Computed values

Q: What does ωB97M-V//r²SCAN+rVV10 give for the etch reaction NiO(s) + 2 CH3OH(g) → Ni(OCH3)2(g) + H2O(g) of NiO bulk [Fm-3m] (remark: only r2SCAN+rVV10 has a lab check's verdict)?
A: The energy of the overall reaction per atom removed is 2.67 eV.

Q: What does PBEsol give for O-deficient, Gd-doped monoclinic HfO2 (P21/c), 6.25% of cation sites holding Gd and 1.56% of O sites empty for charge neutrality (clamped to the polar phase's (001) plane at -1% biaxial strain, in its own lowest orientation, one quasi-random Hf30Gd2O63 cell) (remark: not checked against measurements)?
A: The short lattice constant of the pseudocubic cell is 4.986 Å, the pseudocubic lattice parameter bpc, with apc ≤ bpc ≤ cpc is 5.194 Å and the longest pseudocubic axis is 5.336 Å.

Task: estimate the HSE06 on r²SCAN geometries result for a Zn atom (neighbours O at 1.87, 1.99, 2.02 and 2.03 Å; nearest metal Zn at 2.95 Å; 4.84 Å from the defect) at an O vacancy holding one H (charge 0; as H on metal; the missing O was bonded to 2 Ga and 1 Zn; nearest metals In at 1.9 Å, Zn at 2.2 Å, Ga at 2.7 Å, In at 3.0 Å and Ga at 3.1 Å) in amorphous indium gallium zinc oxide with an atomic ratio of In:Ga:Zn = 1:1:2 (remark: not checked against measurements; a learned potential made the glass; it may ionize in a larger cell; the isotropic part lacks core polarization; this form is never the stable one in HSE06).
Answer: zinc-67 isotropic hyperfine constant 15.3 MHz, ⁶⁷Zn hyperfine coupling Axx (smallest-magnitude principal value) 14.1 MHz, zinc-67 principal hyperfine parameter A of intermediate magnitude 14.6 MHz and largest-magnitude principal value of the ⁶⁷Zn hyperfine tensor 17.3 MHz

Q: What does LAK on r²SCAN geometries give for an In atom (neighbours O at 2.07, 2.11, 2.15 and 2.22 Å; nearest metal In at 3.12 Å; 2.15 Å from the defect) with the most spin in its sphere at an O vacancy (charge +1; the missing O was bonded to 2 In and 2 Zn; nearest metals In at 2.1 Å, Zn at 2.2 Å, In at 2.3 Å, Zn at 2.5 Å and Zn at 3.5 Å) in amorphous In-Ga-Zn oxide (In:Ga:Zn = 2:1:1) (remark: a learned potential made the glass; it may ionize in a larger cell; this form is never the stable one in HSE06)?
A: The s-projected atomic spin population (PAW sphere) is 0.058 electrons, the p-electron spin moment of the atom within its PAW sphere is 0.038 electrons and the on-site d spin population (PAW sphere) is 0.009 electrons.

Q: What does ωB97M-V//r²SCAN+rVV10 give for the etch step *InF + F2(g) → *InF-F + F (on 1 P) (F2 splitting its F-F bond; once the site has reacted with 1 F2) on adsorbate-free InP(110) (1.47 nm² cell) (remark: not checked against measurements; a barrierless path may exist; a higher saddle may lie on the way; a lower path may exist; the saddle covers only a later part of the step; the saddle covers only part of the step)?
A: The reverse activation energy is 0.09 eV.

Task: estimate the HSE06 on r²SCAN geometries result for an O atom (bonded to 1 In, 1 Ga and 1 Zn; 3.21 Å from the defect) at interstitial H (charge -1; as a hydroxyl; nearest metals Zn at 2.6 Å, In at 2.7 Å, Ga at 2.7 Å, Zn at 2.8 Å and Ga at 2.9 Å) in a-InGaZnO4 (low density, 4.75 g/cc) (remark: such values missed their lab check; a learned potential made the glass; metals trap two of the electrons, and in HSE06 such forms are almost never as stable as charge +1; includes a lasting rearrangement of the glass).
Answer: ¹⁷O C_Q -3.59 MHz

Task: estimate the harmonic transition-state theory on optB88-vdW//rev-vdW-DF2 result for the reaction cyclo[CH(SiH)CHCHCHCH]* → cyclo[CH(Si)CHCHCHCH]* + H* on Si-terminated NbSi2(10-12) (remark: the same calculation in rev-vdW-DF2 missed its lab check on barriers).
Answer: log₁₀ of the forward rate constant kf (s⁻¹) at 200 °C 13.0, log₁₀ of the forward rate constant kf (s⁻¹) at 300 °C 13.0, log₁₀ of the forward rate constant kf (s⁻¹) at 400 °C 13.0 and log10 of the reverse rate coefficient in s⁻¹ per surface site at 300 °C, for unit coverages of the reacting species 9.7

Q: What does scalar-relativistic r²SCAN give for an isolated pair of neutral H and Os atoms (lowest electronic state found, relative to the separate atoms) (remark: not checked against measurements)?
A: The two-body interaction energy at 0.07 Å separation is 8261.5 eV, the two-body interaction energy at 0.1 Å separation is 4704.3 eV, the two-body interaction energy at 0.125 Å separation is 3219.8 eV, the two-body interaction energy at 0.15 Å separation is 2304.2 eV, the two-body interaction energy at 0.2 Å separation is 1280.0 eV and the two-body interaction energy at 0.25 Å separation is 777.7 eV.